Simulation summary

formula & space group & functional & remark & volume [Å³ per atom] \\
\hline
ordered Hf$_{0.5}$Zr$_{0.5}$PdCuIn & P$\bar{4}$m2, tetragonal & r2SCAN meta-GGA & - & 17 \\
Al$_{3}$Co$_{4}$Si & R3, rhombohedral & PET-OMat-S (machine-learned potential) & - & 12 \\
Ag$_{14}$CoNi & Cmmm, orthorhombic & PET-OMat-S (machine-learned potential) & - & 17 \\
NiPdSb & F$\bar{4}$3m, cubic & MACE-MPA-0 (machine-learned potential) & - & 18 \\
PdPtS$_{8}$Sn$_{2}$ & P$\bar{1}$, triclinic & SevenNet-l3i5+D3(BJ) (machine-learned potential) & - & 20 \\
Hg5Se2Te3 & Imm2 & DFT (PBEsol) & - & 32 \\
CN$_{2}$Ti$_{3}$ & P4/nmm, tetragonal & DFT (PBEsol) & - & 9 \\
Ag$_{2}$CoCu$_{6}$Ni$_{6}$ & Fmm2, orthorhombic & EAM (force field) & - & 12 \\
HfSnTi & P$\bar{6}$2m, hexagonal & r2SCAN meta-GGA & - & 20 \\
AgAl$_{3}$Ni$_{2}$ & P3m1, trigonal & EAM (force field) & doubtful: it relaxed to a cell whose proportions differ from the given one's by over 8% & 15 \\
As$_{2}$BaLaNi$_{2}$ & P$\bar{3}$m1, trigonal & DFT (PBEsol) & - & 21 \\
ordered Sn$_{0.25}$Ge$_{0.75}$S$_{0.25}$Te$_{0.5}$Se$_{0.25}$ & P1, triclinic & r2SCAN meta-GGA & - & 27 \\
Co$_{3}$Ni$_{2}$Pt & C2/m, monoclinic & r2SCAN meta-GGA & - & 12 \\
SrTe$_{3}$ & P$\bar{4}$2$_{1}$m, tetragonal & r2SCAN+rVV10 & - & 33 \\
FeSTe & P2/m, monoclinic & DFT (PBEsol) & - & 17 \\
Cd5Se4Te & I-4 & r2SCAN+D3(BJ) & - & 30 \\